{"formula": "diffusion of the pair of substitutional As and a vacancy on Si sites in bulk C11b WSi2", "xc": "DFT-r2SCAN", "remark": "not checked against measurements", "migration barrier [eV]": 1.00}
{"formula": "α-cristobalite SiO2(101) with 4.9 silicon–hydrogen bonds per nm²", "case": "recoil ejection of Si from the surface, kick along the outward normal to the Si atom, which has 4 Si-O bonds to the surface and lies 2.36 Å below the highest atom, 1.63 nm² cell at 0 K", "xc": "HSE06 on r2SCAN geometries", "remark": "not checked against measurements", "frozen-atom removal energy (to take neutral Si far away with every atom frozen) [eV]": 21.45}
{"formula": "H interstitial in an amorphous Sn-Zn mixed oxide (Sn:Zn = 1:2 by moles of metal)", "case": "154-atom sample no. 5", "xc": "HSE06 + transition-state theory with r2SCAN prefactors", "remark": "a learned potential made the glass; the activation energy is too high, to judge by measurements on In-Ga-Zn oxides", "log10 of the defect's diffusivity in cm²/s (at 100 °C, Fermi level at the conduction band minimum, with trapping at charge -1)": -15.5, "log10 of the defect's diffusivity in cm²/s (at 200 °C, Fermi level at the conduction band minimum, with trapping at charge -1)": -12.5, "log10 of the defect's diffusivity in cm²/s (at 300 °C, Fermi level at the conduction band minimum, with trapping at charge -1)": -10.6, "log10 of the defect's diffusivity in cm²/s (at 400 °C, Fermi level at the conduction band minimum, with trapping at charge -1)": -9.2}
{"formula": "clean Ru(0001)", "case": "band of the in-plane vibration of H bonded to three Ru (mixed with the up-and-down vibration of H bonded to three Ru; the higher in wavenumber of 2 such; one mode per cell) at the reacting site before the step SiH3* → SiH2* + H* (earlier: SiH4 dissociates at its bond to H), 1.0 nm² cell", "xc": "DFT-PBEsol", "remark": "such values missed their lab check in r2SCAN+rVV10; other bonds also changed, which the equation doesn't show", "harmonic wavenumber [cm-1]": 784}
{"formula": "gas-phase dissociation Hf(vinyl)(NMe2)3⁺ → Hf(vinyl)(NMe2)2⁺ + NMe2", "xc": "ωB97M-V//ωB97X-D3(BJ)", "remark": "not checked against measurements", "dissociation energy at 0 K [eV]": 2.44}
{"formula": "amorphous In-Ga-Zn oxide (In:Ga:Zn = 2:1:3)", "case": "O atom (bonded to 1 In, 1 Ga and 1 Zn at 1.82 to 2.08 Å), defect-free, quenched sample 4", "xc": "DFT-r2SCAN", "remark": "such values missed their lab check; a learned potential made the glass", "quadrupole coupling C_Q of ¹⁷O [MHz]": 4.83, "field-gradient asymmetry η": 0.34}
{"formula": "scission of the Si-N bond of SiF3-N(SiH3)2 (a Si3N4 model cluster) by OH⁻ in aqueous solution", "case": "6 further explicit waters, etchant at 1 mol/L, associative path", "xc": "r2SCAN-D4/SMD//B3LYP-D4", "remark": "this method missed its lab check; ωB97M-V's Si-N barriers are far below those from measured etch rates", "Gibbs energy barrier at 25 °C (largest rise from the reactants or any minimum reached first) [kJ/mol]": 63.5, "log10 of the Eyring rate per bond in s⁻¹ (25 °C, 1 mol/L of etchant)": 1.7}
{"formula": "initially bare CoSi2(111), ending in a Si-Co-Si trilayer, after adsorbing 24.6 O per nm²", "case": "removal of one surface atom as SiO(g), 1.10 nm² cell", "xc": "rev-vdW-DF2//r2SCAN+rVV10", "remark": "not checked against measurements; a rebuilt layer, which a real surface needn't reach; an upper bound; the slab may be too thin", "removal energy (at the easiest site found, with any ligands taken from the surface) [eV]": 4.91}